Q: What does r2SCAN meta-GGA give for cubic Cd3Cu16MgTa4 (space group P-43m)?
A: The E_form is 0.14 eV per atom.

Task: estimate the MACE-MPA-0 (machine-learned potential) result for Mg2Rh4AlSi (space group P4/mmm).
Answer: excess enthalpy over a mechanical mixture of Fm-3m MgRh2Si and Fm-3m MgRh2Al -14.11 meV atom⁻¹

Q: What does PET-MAD-S 1.6 (machine-learned potential) give for the tetragonal InPt2Y2(100) surface (space group P4/mbm) (3.8 Å thick film)?
A: The surface energy is 1.40 J/m².

Q: What does r2SCAN meta-GGA give for Ni_Al (site 1 of 5) in tetragonal Al7AuSr2 (space group P4mm) (substituted fraction x = 1/28)?
A: The substitution energy is 0.04 eV.

Task: estimate the GGA-PBEsol result for the orthorhombic Co2Sc2Zn(100) surface (space group Immm) (5.9 Å thick film).
Answer: surface energy 1.91 J/m²

Q: What does GGA-PBEsol give for monoclinic C4SiTa2Zr4 (space group C2/m)?
A: The average DOS within approximately ±0.4 eV of the Fermi level is 0.332 states/eV per atom, the Hill-averaged shear modulus GH is 120.6 GPa, the VRH-averaged elastic modulus E is 298.1 GPa, the largest normal-mode wavenumber at the simulation cell's Brillouin-zone center is 626.9 cm^-1, the excess enthalpy over a mechanical mixture of C2/m Zr4Ta2C5 and C2/m Zr4Ta2Si5 is 162.2 meV atom⁻¹ and the Voigt-Reuss-Hill Poisson ratio ν_VRH is 0.236.

Q: What does GGA-PBEsol give for the tetragonal ClOPu(100) surface (space group P4/nmm) (5.9 Å thick film) (remark: doubtful)?
A: The calculated band gap is 0.00 eV.

Q: What does GGA-PBEsol give for monoclinic O8Pb2Ti3 (space group C2/m)?
A: The mean atomic volume is 13.5 Å³ per atom.